Computed values

D022 TaPd3 (space group I4/mmm); GGA-PBEsol; bulk resistivity × MFP, basal plane: 13.91 10⁻¹⁶ Ω m²; ρλ along the c-axis: 16.83 10⁻¹⁶ Ω m²
MoAg (space group P4/nmm); GGA-PBE; bulk resistivity × MFP, basal plane: 9.348 10⁻¹⁶ Ω m²; ρλ along the c-axis: 9.515 10⁻¹⁶ Ω m²
HfC2 (space group P6/mmm), with the lattice vectors of HfB2; GGA-PBE; bulk resistivity × MFP, basal plane: 6.370 10⁻¹⁶ Ω m²; ρλ along the c-axis: 8.825 10⁻¹⁶ Ω m²
LiTiSe2 (space group P-3m1), with the lattice vectors of LiTiS2; GGA-PBEsol; bulk resistivity × MFP, basal plane: 11.60 10⁻¹⁶ Ω m²; ρλ along the c-axis: 24.27 10⁻¹⁶ Ω m²
W2Ag (space group P-3m1); GGA-PBE; bulk resistivity × MFP, basal plane: 9.452 10⁻¹⁶ Ω m²; ρλ along the c-axis: 8.015 10⁻¹⁶ Ω m²
MoSiC2 (space group R3m); GGA-PBEsol; bulk resistivity × MFP, basal plane: 15.20 10⁻¹⁶ Ω m²; ρλ along the c-axis: 37.03 10⁻¹⁶ Ω m²
1T-palladium ditelluride, at 6 GPa; GGA-PBE; bulk resistivity × MFP, basal plane: 11.79 10⁻¹⁶ Ω m²; ρλ along the c-axis: 11.95 10⁻¹⁶ Ω m²
yttrium dicarbide (space group I4/mmm); GGA-PBE; bulk resistivity × MFP, basal plane: 5.970 10⁻¹⁶ Ω m²; ρλ along the c-axis: 37.47 10⁻¹⁶ Ω m²
PtCu2Al (space group R-3m), with the lattice vectors of NiCu2Al; GGA-PBEsol; bulk resistivity × MFP, basal plane: 6.801 10⁻¹⁶ Ω m²; ρλ along the c-axis: 16.77 10⁻¹⁶ Ω m²
TiTaSi2 (space group R-3m); GGA-PBEsol; bulk resistivity × MFP, basal plane: 11.26 10⁻¹⁶ Ω m²; ρλ along the c-axis: 13.09 10⁻¹⁶ Ω m²
HfWC (space group P3m1); GGA-PBEsol; bulk resistivity × MFP, basal plane: 53.64 10⁻¹⁶ Ω m²; ρλ along the c-axis: 47.08 10⁻¹⁶ Ω m²
CdBi2 (space group P6/mmm), with the lattice vectors of TlBi2; GGA-PBE; bulk resistivity × MFP, basal plane: 12.21 10⁻¹⁶ Ω m²; ρλ along the c-axis: 8.256 10⁻¹⁶ Ω m²
HfTiCN (space group P3m1); GGA-PBE; bulk resistivity × MFP, basal plane: 19.52 10⁻¹⁶ Ω m²; ρλ along the c-axis: 7.577 10⁻¹⁶ Ω m²
moncheite (platinum ditelluride); PBE+D3(BJ); bulk resistivity × MFP, basal plane: 14.76 10⁻¹⁶ Ω m²; ρλ along the c-axis: 16.48 10⁻¹⁶ Ω m²
dititanium nitride (space group R-3m); GGA-PBEsol; bulk resistivity × MFP, basal plane: 10.02 10⁻¹⁶ Ω m²; ρλ along the c-axis: 7.009 10⁻¹⁶ Ω m²
HfNbCN (space group R3m); GGA-PBE; bulk resistivity × MFP, basal plane: 7.839 10⁻¹⁶ Ω m²; ρλ along the c-axis: 14.27 10⁻¹⁶ Ω m²